Simulation summary

Compound	Symmetry	System	Functional	Surface energy σ [J/m²]
Zr2S3 (131) surface	C2/m	-	DFT-PBEsol	0.7
Ga2SnSiS6 (011) surface	Fdd2	-	r2SCAN+rVV10	0.3
TbCuSi2	Cmcm	(131) surface	DFT-r2SCAN	1.2
YZr4N4 (100) surface	I4/m	-	DFT-r2SCAN	1.9